First-principles data

Q: What does binary-encounter-Bethe (BEB) theory on Hartree-Fock orbitals with an ωB97M-V threshold give for gaseous CoCp(NMe3) (name: (cyclopentadienyl)(trimethylamine)cobalt) (remark: not checked against measurements)?
A: The total electron-impact ionization cross section at 8 eV is 0.508 Å², the total electron-impact ionization cross section at 10 eV is 1.47 Å², the total electron-impact ionization cross section at 12 eV is 2.43 Å², the total electron-impact ionization cross section at 15 eV is 4.31 Å², the total electron-impact ionization cross section at 20 eV is 8.88 Å² and the total electron-impact ionization cross section at 30 eV is 16.4 Å².

Task: estimate the binary-encounter-Bethe (BEB) theory on G0W0 levels//ωB97X-D3(BJ) result for gaseous YH(tBu)2 (name: bis(tert-butyl)hydridoyttrium) (remark: not checked against measurements).
Answer: total electron-impact ionization cross section at 8 eV 0.258 Å², total electron-impact ionization cross section at 10 eV 1.64 Å², total electron-impact ionization cross section at 12 eV 3.16 Å², total electron-impact ionization cross section at 15 eV 6.52 Å², total electron-impact ionization cross section at 20 eV 13.4 Å² and total electron-impact ionization cross section at 30 eV 22.6 Å²